DFT results

- ordered W0.875Mo0.125Se2 (P-6m2, No. 187): strained cells' stresses (r²SCAN+rVV10) longitudinal modulus M passed to AMSET 102 GPa
- KCdSb (P4/nmm, No. 129): r²SCAN+rVV10 shear modulus μ 14 GPa, elastic modulus 36 GPa
- Y2TiAl3 (R-3m, No. 166): r2SCAN charge-current spin polarization Pj (majority spin positive) 0.00 %, lowest intraband plasma frequency over all polarization directions 1.47 eV, maximum plasma frequency over all directions 1.59 eV, resistivity scaling figure of merit ρ0 × λ 60.0 10⁻¹⁶ Ω m², best-axis resistivity scaling figure of merit ρ0 × λ 57.7 10⁻¹⁶ Ω m², product of bulk resistivity and mean free path along the least favourable axis 65.2 10⁻¹⁶ Ω m²
- Y3GaS6 (Cmc21, No. 36): strained cells' levels (r²SCAN, without spin-orbit coupling) electron deformation potential 2.1 eV
- Tl2MnSnSe4 (I-42m, No. 121): r²SCAN+rVV10 mass density 6.85 g/cm^3, energy relative to competing phases -6 meV per atom, cohesive energy of the solid 3.41 eV atom⁻¹
- Ag5SbS4 (Cc, No. 9): HSE06 theoretical minimum direct band gap 1.51 eV; vs observed: Ag5SbS4 (stephanite, Cmc21): band gap 1.6 eV
- La2Ti2SiO9 (C2/m, No. 12): r²SCAN, harmonic r2SCAN frequency of the lowest optical mode at Γ (negative values denote imaginary frequencies) 24 1/cm, ω_max(Γ) (r2SCAN, no LO-TO splitting) 1041 1/cm, ω_min at cell-doubling q-points (r2SCAN, negative if imaginary) 37 1/cm, maximum phonon frequency (r2SCAN) 1090 1/cm
- LaLuPt (P4/nmm): r²SCAN+D4 maximum plasma frequency over all directions 5.12 eV, resistivity scaling figure of merit ρ0 × λ 12.6 10⁻¹⁶ Ω m², best-axis resistivity scaling figure of merit ρ0 × λ 9.1 10⁻¹⁶ Ω m², product of bulk resistivity and mean free path along the least favourable axis 15.6 10⁻¹⁶ Ω m²
- Ag3SnTe3 (R-3, No. 148), (01-12) slab: r2SCAN work function Φ 5.1 eV
- Ca2Cu6As5 (I4/mmm, No. 139): r2SCAN mass density 6.27 g/cm^3, energy relative to competing phases 21 meV per atom, cohesive energy of the solid 3.66 eV atom⁻¹, DOS at EF 0.22 per eV per atom
- Ti3O4 (I4/mmm, No. 139): r2SCAN volume per atom 10 Å3/atom
- Ni3Hg2S2 (R-3m, No. 166): r2SCAN charge-current spin polarization Pj (majority spin positive) 0.00 %, lowest intraband plasma frequency over all polarization directions 2.39 eV, maximum plasma frequency over all directions 4.04 eV, resistivity scaling figure of merit ρ0 × λ 17.4 10⁻¹⁶ Ω m², best-axis resistivity scaling figure of merit ρ0 × λ 13.9 10⁻¹⁶ Ω m², product of bulk resistivity and mean free path along the least favourable axis 35.1 10⁻¹⁶ Ω m²